Simulation summary

Q: What does r2SCAN give for Bi4Ni2Pd in C2/m?
A: The elastic tensor component C11 is 101 GPa, the elastic tensor component C12 is 55.3 GPa, the elastic tensor component C13 is 40.4 GPa, the elastic tensor component C22 is 124 GPa, the elastic tensor component C23 is 51.4 GPa and the elastic tensor component C33 is 108 GPa.

Q: What does r2SCAN give for In5Nb2 in P4/mbm?
A: The elastic tensor component C11 is 170 GPa, the elastic tensor component C12 is 60.9 GPa, the elastic tensor component C13 is 52.9 GPa, the elastic tensor component C33 is 234 GPa, the elastic tensor component C44 is 58.6 GPa and the elastic tensor component C66 is 60.1 GPa.

Q: What does r2SCAN give for YScAsSe in R3m?
A: The elastic tensor component C11 is 142 GPa, the elastic tensor component C12 is 46.4 GPa, the elastic tensor component C13 is 49.3 GPa, the elastic tensor component C33 is 170 GPa, the elastic tensor component C44 is 56.7 GPa and the elastic tensor component C14 is -5.7 GPa.

Task: estimate the r2SCAN+U result for Cs2LiV3F12 in R-3.
Answer: elastic tensor component C11 99.6 GPa, elastic tensor component C12 34.9 GPa, elastic tensor component C13 20.2 GPa, elastic tensor component C33 73.0 GPa, elastic tensor component C44 18.1 GPa and elastic tensor component C14 -4.0 GPa

Task: estimate the r2SCAN result for MgN6Sc3Zr2 in C2/m.
Answer: elastic tensor component C11 438 GPa, elastic tensor component C12 112 GPa, elastic tensor component C13 116 GPa, elastic tensor component C22 451 GPa, elastic tensor component C23 97.8 GPa and elastic tensor component C33 430 GPa

Task: estimate the r2SCAN result for Al2CaO10Si3 in Cc.
Answer: elastic tensor component C46 13.3 GPa

Q: What does r2SCAN give for Li8O9Ta2 in P-1?
A: The elastic tensor component C24 is 2.5 GPa, the elastic tensor component C25 is 2.5 GPa, the elastic tensor component C26 is -0.9 GPa, the elastic tensor component C34 is -1.4 GPa, the elastic tensor component C35 is -0.9 GPa and the elastic tensor component C36 is -0.5 GPa.

Task: estimate the r2SCAN result for Pt2SrY in Pmn21.
Answer: elastic tensor component C44 29.5 GPa, elastic tensor component C55 42.1 GPa and elastic tensor component C66 38.6 GPa